Simulation summary

formula	system	method	remark	Mo Bader charge (ground state) [e]	final-state Bader charge of Mo, including the core-hole charge [e]
Mo(110) slab with a p(2×1) array of O adatoms in threefold-coordinated hollows (½ monolayer)	surface Mo atom (bonded to O and 10 Mo, and to Mo of the adsorbate; 1.0 Å below the adsorbate-free surface's top heavy atom; one of 2 alike) beside reacted Mo(C6H6)2 (split into C6H6Mo (on Mo and O) and C6H6 (with no bond to the surface)), coverage 0.89 per nm²	r²SCAN on r²SCAN+rVV10 geometries	other products may be lower	0.45	0.00